Simulation summary

Calculations on Pt diffusing by the vacancy mechanism in trigonal W2C [No. 162] (W-site substitutional–vacancy pair, vacancy also on the W site) with r²SCAN (remark: this method missed its lab check) yield a Q at fixed vacancy concentration of 2.58 eV.

With HSE, we obtain for Li on Ga's site next to Zn on Ga's site in wurtzite GaN [P63mc] (net spin 1 μB at charge 0 and 2 μB at charge -1, in a metastable form at charge -1) an ε(0/-) − E_v of 2.83 eV and an E_c − ε(0/-) of 0.39 eV.

With HSE06 on r2SCAN geometries, we obtain for the metal atom (of those within 4 Å) whose 1s level changes most at interstitial H (charge +1) in amorphous 3:2:1 indium-gallium-zinc oxide (remark: such values missed their lab check; a learned potential made the glass; some sites include a lasting rearrangement of the glass) a ⁶⁷Zn nuclear quadrupole coupling constant C_Q (mean absolute value, 4 sites with Zn in that position) of 34.1 MHz, a ⁶⁷Zn C_Q magnitude (min of 4 Zn sites) of 11.9 MHz, a 4-site maximum of the magnitude of C_Q = eQV_zz/h for Zn-67 where the atom in question is Zn of 53.7 MHz, a 1σ dispersion in the magnitude of C_Q (e²qQ/h) for ⁶⁷Zn over 4 zinc sites of 19.8 MHz, an absolute ⁷¹Ga C_Q (mean of 16 sites where that metal is Ga) of 20.0 MHz and a ⁷¹Ga nuclear quadrupole coupling constant C_Q (smallest absolute value, 16 sites with Ga in that position) of 12.7 MHz.

Calculations on the etch step (*O)2(*SiCl)SiCl + Cl(g) → (*O)2SiCl2 + *SiCl• (Cl• breaking the Si-Si dimer bond; O inserted in two of its back bonds) on dimer-reconstructed Si(100)-(2×1) surface with each dimer atom capped by one Cl (in-plane supercell area: 1.18 nm2) with r2SCAN+rVV10 (remark: not checked against measurements; its electronic state is in doubt; without the halogen atom's spin-orbit coupling) yield a ΔE from the separated reactants to the product of -2.10 eV.

With r2SCAN+rVV10//rev-vdW-DF2, we obtain for the reaction Ru(C2H5)Cp(CO)2* + O* → Ru(cyclo[CCHCHCHCH])(C2H5)(CO)2* + OH* on Ru(10-11) (remark: the same calculation in rev-vdW-DF2 missed its lab check) an activation barrier with respect to the separately adsorbed reactants of 0.99 eV.

With harmonic transition-state theory on r2SCAN+rVV10//rev-vdW-DF2, we obtain for the surface step Si2H6* + Cl* → SiH3SiH2* + HCl* on the Si-terminated Mo3Si(110) surface carrying 8.9 preadsorbed Cl per nm² (periodic surface cell of 1.35 square nanometres) (remark: the same calculation in rev-vdW-DF2 missed its lab check on clean surfaces' barriers; the layer rearranges into a higher form than its reference, and a lower one may exist; the barrier may be too high, as the path starts above the reactants' lowest state; the surface itself rearranges) a log10 of the reverse reaction rate per site in s⁻¹ at unit coverages and 300 °C of -0.4.

With r2SCAN ΔSCF on HSE06 geometries, we obtain for a Si atom (bonded to 2 O at 1.57 to 1.67 Å, 1 N at 1.80 Å and 1 Si at 2.37 Å; 1.5 Å from the defect's centre; 1.0 Å into the amorphous SiO2 from the interface at the N face (000-1) of GaN) at an O vacancy (charge 0; 1.3 Å into the amorphous SiO2 from the interface at the N face (000-1) of GaN) in a stack of SiO2 on polar GaN surfaces (remark: atoms' shifts narrowly missed their lab check; one small model of the interface; the frozen core made Si's shifts 12% too large in test molecules) a Si 2p core-level shift (CLS) referenced to the same atom in the defect-free cell of -0.86 eV.

With rev-vdW-DF2, we obtain for the reaction Ti(N(CH3)2)3(Cp)* → Ti(CH3NCH2)(N(CH3)2)2(Cp)* + H* on Si-terminated C54-TiSi2(111) precovered with 4.4 I per nm² (periodic surface cell of 1.82 square nanometres) (remark: this method missed its lab check on clean surfaces' barriers; it binds differently on the clean surface) a change in transition-state energy from the clean surface, with both energies relative to the gas of 0.24 eV.

With RPBE on rescaled r2SCAN geometries, we obtain for cleavage along a (111) plane doped with Ni at Co sites in cubic CoSi2 [No. 225] (fluorite prototype, 2.05 Ni/nm² or 1 per 4 primitive cells in the plane, uncharged cell, cleavage between planes with d = 1.53 Å, Si outermost on both fracture surfaces) (remark: not checked against measurements) a change in relaxed cleavage energy per nickel atom (energy of segregation from the crystal to the cleaved surface, negative means embrittlement) of -0.11 eV, a relative change in relaxed cleavage energy compared with the pristine crystal of -1.4 % and an ideal work of separation to form two relaxed surfaces of 2.59 J/m^2.

With r2SCAN ΔSCF on r2SCAN+rVV10 geometries, we obtain for a C atom (in C2H6In; bonded to 3 H and In; one of 2 alike) of the adsorbed product of the step S-H* + InMe3 → S-InMe2* + CH4 on Ge(100)-(2×1), with one SH and one H on each dimer, and every SH on the same side of the row (coverage 0.78 per nm²) (remark: its lab check passed, but had no case like this; the product may have lower forms) an E_B(C 1s) (adsorbate-free surface E_vac = 0, calibrated to one experimental line) of 288.55 eV.

Calculations on an In atom (bonded to 5 O at 2.08 to 2.25 Å) in amorphous indium-gallium oxide (3:1 In:Ga) (defect-free, melt-quenched sample 7) with LAK on r2SCAN geometries (remark: such values missed their lab check, which had only other elements; a learned potential made the glass) yield a ¹¹⁵In NMR quadrupolar coupling parameter C_Q of 310 MHz.

Calculations on Be_i diffusion in trigonal V2N [No. 162] with r²SCAN (remark: not checked against measurements) yield a migration barrier within the (001) plane of 1.79 eV, a migration energy for three-dimensional diffusion of 2.16 eV and a solution energy at the highest saddle point, relative to bulk Be of 4.47 eV.